[ωB97M-V//ωB97X-D3(BJ)] gaseous NiBr, name: nickel monobromide (remark: not checked against measurements; the double hybrid and the other functionals disagree; a ground state's spin is unsure): electron affinity (adiabatic) = 1.35 eV
[ωB97M-V//ωB97X-D3(BJ)] gaseous CF3C(O)CF2 (remark: not checked against measurements): electron affinity (adiabatic) = 2.34 eV
[CCSD(T)//ωB97X-D3(BJ)] gaseous GaMe3, name: trimethylgallium (TMGa) (remark: not checked against measurements; the ion is at best metastable): electron affinity (adiabatic) = -0.11 eV, vertical detachment energy of the anion = 0.63 eV
[ωB97M-V//ωB97X-D3(BJ)] gaseous MoCp2(OH)2, name: bis(cyclopentadienyl)dihydroxomolybdenum (remark: not checked against measurements; a ground state's spin is unsure): adiabatic EA (anion rearranges during geometry optimization) = 0.75 eV, VDE of the rearranged anion = 2.22 eV
[PBE0-D3(BJ)//ωB97X-D3(BJ)] gaseous TeO, name: tellurium monoxide (remark: this method's mean absolute error is over its lab check's limit): electron affinity (adiabatic) = 1.69 eV
[CCSD(T)//ωB97X-D3(BJ)] gaseous ReF4, name: rhenium tetrafluoride (remark: not checked against measurements; a ground state's spin is unsure): electron affinity (adiabatic) = 3.13 eV, vertical detachment energy of the anion = 3.25 eV
[r2SCAN-D4//ωB97X-D3(BJ)] gaseous C2F5CH2OH, name: 2,2,3,3,3-pentafluoro-1-propanol (remark: not checked against measurements): EA (adiabatic, anion made up of loosely associated fragments) = 0.54 eV, vertical electron detachment energy of the weakly bound anionic fragment complex = 4.13 eV
[B2GP-PLYP-D3(BJ)//ωB97X-D3(BJ)] gaseous CuCp(C2Me2), name: (2-butyne)(cyclopentadienyl)copper (remark: not checked against measurements; the ion is at best metastable; a dipole-bound anion wouldn't show in this basis): electron affinity (adiabatic) = -0.12 eV
[ωB97M-V//ωB97X-D3(BJ)] gaseous CH3CBr(CH2)CH3 (remark: not checked against measurements): EA (adiabatic, anion made up of loosely associated fragments) = 3.33 eV
[PBE0-D3(BJ)//ωB97X-D3(BJ)] gaseous Rh(EtCp)(C2H4)2, name: (ethylcyclopentadienyl)bis(ethylene)rhodium (remark: not checked against measurements; the ion is at best metastable): electron affinity (adiabatic) = -0.14 eV, vertical detachment energy of the anion = 0.52 eV
[CCSD(T)//ωB97X-D3(BJ)] gaseous Ir(C2H4), name: (ethylene)iridium (remark: not checked against measurements; a ground state's spin is unsure): electron affinity (adiabatic) = 0.88 eV, vertical detachment energy of the anion = 0.87 eV
[CCSD(T)//ωB97X-D3(BJ)] gaseous SiMe, name: methylsilicon: electron affinity (adiabatic) = 0.84 eV
[ωB97M-V//ωB97X-D3(BJ)] gaseous Sc(SiH3)Cl, name: chloro(silyl)scandium (remark: not checked against measurements; spin-contaminated): electron affinity (adiabatic) = 1.47 eV
[ωB97M-V//ωB97X-D3(BJ)] gaseous AsH(SiMe3), name: hydrido(trimethylsilyl)arsenic (remark: not checked against measurements): electron affinity (adiabatic) = 1.54 eV
[ωB97M-V//ωB97X-D3(BJ)] gaseous Zr(NCO)(OMe)2, name: (isocyanato)dimethoxozirconium (remark: not checked against measurements): electron affinity (adiabatic) = 0.65 eV
[CCSD(T)//ωB97X-D3(BJ)] gaseous AlMe2(iPr), name: isopropyldimethylaluminium (remark: not checked against measurements; the ion is at best metastable): electron affinity (adiabatic) = 0.10 eV, vertical detachment energy of the anion = 0.78 eV